Calculated properties

Calculations on a neutral V_Ga center in GaAlBAs3 [P3m1] (supercell size: 24 atoms) with optB88-vdW (remark: doubtful: the moment doesn't fit the electron count, so bands are partly filled on this k-mesh) yield a net spin magnetization integrated over the cell of 0.805 μ_B and a maximum spin magnetic moment on a single atom of 0.224 μ_B.

With DFT (LDA), we obtain for a sheet of alpha-SnO (1L) a cleavage energy E_cl of 0.59 J/m2.

Calculations on a neutral V_N center (site 1 of 8) in ordered Ge0.5Si2.5N4 [Pm] (supercell size: 28 atoms) with DFT-PBE yield a net spin magnetization integrated over the cell of 0.999 μ_B and a maximum spin magnetic moment on a single atom of 0.223 μ_B.

Calculations on a Sn_Al center (site 1 of 7) in Ti3W2Al11 [P4mm] (9.09% Sn-doped) with DFT-PBEsol yield a unit-cell parameter a of 3.882 Å, a cell parameter along the c axis of 16.59 Å, a ⟨d_NN⟩ (dopant site, 12-fold coordination) of 2.866 Å and a volumetric strain based on volume per atom of 2.806 %.

Calculations on Li3Ga2AlSO5 [P1] with SevenNet-0 (machine-learned potential) yield an average volume per atom of 10.1 Å^3/atom.

With DFT-PBEsol, we obtain for a sheet of ordered Hf0.75Zr0.25SnTe4 a calculated energy gap of 0.00 eV.

With rev-vdW-DF2, we obtain for 4H-SiC(10-10) (8.0-Å-thick slab passivated with hydrogen) a calculated energy gap of 2.78 eV. In experiments on bulk SiC (4H, P63mc), the band gap is 3.26 eV (below 5 K).

With DFT-r2SCAN, we obtain for a Cu_Mg center in ordered Mg0.25Zn0.75O [P3m1] (1 out of 4) a net spin magnetization integrated over the cell of 0.999 μ_B and a maximum spin magnetic moment on a single atom of 0.683 μ_B.